Computed values

Crystal, System, Functional, Result
gas-phase reaction SiH2(NH2Me) → SiH2 + MeNH2, -, PBE0-D3(BJ), "Si-N internuclear distance to the outgoing ligand in the undissociated reactant 2.013 angstrom; total bond order to the leaving ligand (Wiberg-Mayer analysis) 0.57; relaxed force constant (1/compliance constant) of the scissile bond 127 N/m; net Bader charge on the leaving group in the reactant 0.03 e; vertical bond dissociation energy, electronic energy only 157 kJ mol⁻¹"
gas-phase reaction Si(NCO)4 → Si(NCO)3 + NCO, -, PBE0-D3(BJ), "Si-N internuclear distance to the outgoing ligand in the undissociated reactant 1.684 angstrom; total bond order to the leaving ligand (Wiberg-Mayer analysis) 0.78; relaxed force constant (1/compliance constant) of the scissile bond 413 N/m; net Bader charge on the leaving group in the reactant -0.81 e; vertical bond dissociation energy, electronic energy only 526 kJ mol⁻¹"
gas-phase reaction SiCl2(py) → SiCl2 + pyridine, py: pyridine, PBE0-D3(BJ), "Si-N internuclear distance to the outgoing ligand in the undissociated reactant 2.015 angstrom; total bond order to the leaving ligand (Wiberg-Mayer analysis) 0.53; relaxed force constant (1/compliance constant) of the scissile bond 107 N/m; net Bader charge on the leaving group in the reactant 0.04 e; vertical bond dissociation energy, electronic energy only 125 kJ mol⁻¹"
gas-phase reaction SiH2(py) → SiH2 + pyridine, py: pyridine, PBE0-D3(BJ), "Si-N internuclear distance to the outgoing ligand in the undissociated reactant 1.931 angstrom; total bond order to the leaving ligand (Wiberg-Mayer analysis) 0.65; relaxed force constant (1/compliance constant) of the scissile bond 137 N/m; net Bader charge on the leaving group in the reactant -0.09 e; vertical bond dissociation energy, electronic energy only 161 kJ mol⁻¹"
gas-phase reaction Si(NMe2)3(NEt2) → Si(NMe2)2(NEt2) + NMe2, -, PBE0-D3(BJ), "Si-N internuclear distance to the outgoing ligand in the undissociated reactant 1.722 angstrom; total bond order to the leaving ligand (Wiberg-Mayer analysis) 0.81; relaxed force constant (1/compliance constant) of the scissile bond 410 N/m; net Bader charge on the leaving group in the reactant -0.79 e; vertical bond dissociation energy, electronic energy only 415 kJ mol⁻¹"
gas-phase reaction Si(SiH3)(NMe2)3 → Si(SiH3)(NMe2)2 + NMe2, -, PBE0-D3(BJ), "Si-N internuclear distance to the outgoing ligand in the undissociated reactant 1.725 angstrom; total bond order to the leaving ligand (Wiberg-Mayer analysis) 0.81; relaxed force constant (1/compliance constant) of the scissile bond 393 N/m; vertical bond dissociation energy, electronic energy only 390 kJ mol⁻¹"
gas-phase reaction Si(NHEt)(OMe)3 → Si(OMe)3 + NHEt, -, PBE0-D3(BJ), "Si-N internuclear distance to the outgoing ligand in the undissociated reactant 1.695 angstrom; total bond order to the leaving ligand (Wiberg-Mayer analysis) 0.86; relaxed force constant (1/compliance constant) of the scissile bond 455 N/m; net Bader charge on the leaving group in the reactant -0.77 e; vertical bond dissociation energy, electronic energy only 463 kJ mol⁻¹"
the gas-phase reaction Si(NH2)(NMe2)3 → Si(NMe2)3 + NH2, -, PBE0-D3(BJ), "Si-N internuclear distance to the outgoing ligand in the undissociated reactant 1.719 angstrom; total bond order to the leaving ligand (Wiberg-Mayer analysis) 0.84; relaxed force constant (1/compliance constant) of the scissile bond 383 N/m; net Bader charge on the leaving group in the reactant -0.79 e; vertical bond dissociation energy, electronic energy only 469 kJ mol⁻¹"
gas-phase reaction SiH3(NC4H8) → SiH3 + NC4H8, NC4H8: pyrrolidino, PBE0-D3(BJ), "Si-N internuclear distance to the outgoing ligand in the undissociated reactant 1.714 angstrom; total bond order to the leaving ligand (Wiberg-Mayer analysis) 0.89; relaxed force constant (1/compliance constant) of the scissile bond 408 N/m; net Bader charge on the leaving group in the reactant -0.77 e; vertical bond dissociation energy, electronic energy only 383 kJ mol⁻¹"
gas-phase reaction Si(NHEt)(NMe2)3 → Si(NMe2)3 + NHEt, -, PBE0-D3(BJ), "Si-N internuclear distance to the outgoing ligand in the undissociated reactant 1.716 angstrom; total bond order to the leaving ligand (Wiberg-Mayer analysis) 0.83; relaxed force constant (1/compliance constant) of the scissile bond 409 N/m; net Bader charge on the leaving group in the reactant -0.78 e; vertical bond dissociation energy, electronic energy only 448 kJ mol⁻¹"
gas-phase reaction Si(NMe2)4 → Si(NMe2)3 + NMe2, -, PBE0-D3(BJ), "Si-N internuclear distance to the outgoing ligand in the undissociated reactant 1.720 angstrom; total bond order to the leaving ligand (Wiberg-Mayer analysis) 0.81; relaxed force constant (1/compliance constant) of the scissile bond 415 N/m; net Bader charge on the leaving group in the reactant -0.79 e; vertical bond dissociation energy, electronic energy only 413 kJ mol⁻¹"
gas-phase reaction SiI(NMe2)3 → SiI(NMe2)2 + NMe2, -, PBE0-D3(BJ), "Si-N internuclear distance to the outgoing ligand in the undissociated reactant 1.702 angstrom; total bond order to the leaving ligand (Wiberg-Mayer analysis) 0.86; relaxed force constant (1/compliance constant) of the scissile bond 428 N/m; net Bader charge on the leaving group in the reactant -0.77 e; vertical bond dissociation energy, electronic energy only 400 kJ mol⁻¹"
gas-phase reaction Si(NMe2)2(OiPr)2 → Si(NMe2)(OiPr)2 + NMe2, -, PBE0-D3(BJ), "Si-N internuclear distance to the outgoing ligand in the undissociated reactant 1.702 angstrom; total bond order to the leaving ligand (Wiberg-Mayer analysis) 0.84; relaxed force constant (1/compliance constant) of the scissile bond 454 N/m; net Bader charge on the leaving group in the reactant -0.78 e; vertical bond dissociation energy, electronic energy only 431 kJ mol⁻¹"
gas-phase reaction Si(NEt2)(OMe)3 → Si(OMe)3 + NEt2, -, PBE0-D3(BJ), "Si-N internuclear distance to the outgoing ligand in the undissociated reactant 1.698 angstrom; total bond order to the leaving ligand (Wiberg-Mayer analysis) 0.85; relaxed force constant (1/compliance constant) of the scissile bond 460 N/m; net Bader charge on the leaving group in the reactant -0.77 e; vertical bond dissociation energy, electronic energy only 439 kJ mol⁻¹"
the gas-phase reaction SiCl2(NMe2)2 → SiCl2(NMe2) + NMe2, -, PBE0-D3(BJ), "Si-N internuclear distance to the outgoing ligand in the undissociated reactant 1.693 angstrom; total bond order to the leaving ligand (Wiberg-Mayer analysis) 0.88; relaxed force constant (1/compliance constant) of the scissile bond 456 N/m; net Bader charge on the leaving group in the reactant -0.75 e; vertical bond dissociation energy, electronic energy only 411 kJ mol⁻¹"
the gas-phase reaction SiCl4(NHMe2) → SiCl4 + HNMe2, -, PBE0-D3(BJ), "Si-N internuclear distance to the outgoing ligand in the undissociated reactant 2.128 angstrom; total bond order to the leaving ligand (Wiberg-Mayer analysis) 0.40; relaxed force constant (1/compliance constant) of the scissile bond 50 N/m; net Bader charge on the leaving group in the reactant 0.07 e; vertical bond dissociation energy, electronic energy only 148 kJ mol⁻¹"